Q: What does r2SCAN+U give for Mn2V2O7 (manganese vanadium oxide) (space group P21/c)?
A: The CBM effective mass is 8.70 m_0.

Q: What does r2SCAN+rVV10 give for Sr2HfS4 (strontium hafnium sulfide) (space group P21/m)?
A: The CBM effective mass is 0.68 m_0.

Task: estimate the r2SCAN+rVV10 result for Ba2LaInTe5 (barium lanthanum indium telluride) (space group Cmc21).
Answer: CBM effective mass 0.25 m_0

Q: What does r2SCAN+rVV10 give for Cs2Zn3Se4 (space group Ibam)?
A: The CBM effective mass is 0.23 m_0.

Q: What does r2SCAN+rVV10 give for BaMnSnS4 (barium manganese tin sulfide) (space group Fdd2)?
A: The CBM effective mass is 4.60 m_0.

Q: What does DFT-r2SCAN give for Na3Bi2NpS6 (sodium bismuth neptunium sulfide) (space group C2/m)?
A: The CBM effective mass is 0.85 m_0.

Q: What does DFT-r2SCAN give for LiPO3 (space group P21/c)?
A: The CBM effective mass is 0.60 m_0.

Q: What does r2SCAN+rVV10 give for C14H14F2N2NiO10S2 (space group P-1)?
A: The CBM effective mass is 4.00 m_0.

Task: estimate the DFT-r2SCAN result for RbLi2Cd2F7 (space group I4/mmm).
Answer: CBM effective mass 0.53 m_0

Q: What does r2SCAN+rVV10 give for FrEuI3 (francium europium iodide) (space group Cmcm)?
A: The CBM effective mass is 0.61 m_0.

Task: estimate the DFT-r2SCAN result for K4Sc3RuO8 (potassium scandium ruthenium oxide) (space group R-3m).
Answer: CBM effective mass 38.00 m_0

Q: What does r2SCAN+rVV10 give for C8H11Cl2O2PPd (space group P-1)?
A: The CBM effective mass is 21.00 m_0.

Task: estimate the r2SCAN+rVV10 result for FrRb2Au3P2 (space group R-3m).
Answer: CBM effective mass 0.34 m_0

Task: estimate the r2SCAN+U result for ZnMnSi4O10 (space group P4/ncc).
Answer: CBM effective mass 0.56 m_0

Q: What does DFT-r2SCAN give for RaSrPb2O6 (radium strontium lead oxide) (space group Pmc21)?
A: The CBM effective mass is 0.60 m_0.

Q: What does r2SCAN+rVV10 give for K2ReBr5Cl (space group I4mm)?
A: The CBM effective mass is 1.50 m_0.

Q: What does r2SCAN+U+rVV10 give for RbCaTiBr6 (rubidium calcium titanium bromide) (space group C2/c)?
A: The CBM effective mass is 19.00 m_0.

Q: What does DFT-r2SCAN give for Cs2TiO2S (space group Cmcm)?
A: The CBM effective mass is 1.20 m_0.

Q: What does DFT-r2SCAN give for AgP2 (silver phosphide) (space group P21/c)?
A: The CBM effective mass is 0.46 m_0.

Q: What does DFT-r2SCAN give for CuSiAsS (space group R3m)?
A: The CBM effective mass is 0.28 m_0.

Task: estimate the r2SCAN+rVV10 result for PtSeS (space group R-3m).
Answer: CBM effective mass 0.33 m_0

Task: estimate the r2SCAN+U result for Bi3FeO6 (bismuth iron oxide) (space group Cmc21).
Answer: CBM effective mass 1.80 m_0

Task: estimate the DFT-r2SCAN result for Cs4BaF6 (cesium barium fluoride) (space group R-3c).
Answer: CBM effective mass 0.51 m_0

Q: What does r2SCAN+rVV10 give for Cs5I3Br2 (space group C2/m)?
A: The CBM effective mass is 0.37 m_0.